CdTe<sub>4</sub>Zn<sub>3</sub> [P3m1, #156], uniaxial strain ε = +1% along [0001] by PBE → mean transverse strain -0.231 %
NbS<sub>6</sub>SbSr [P312, #149], uniaxial strain ε = -3% along [0001] by LDA → mean transverse strain 0.663 %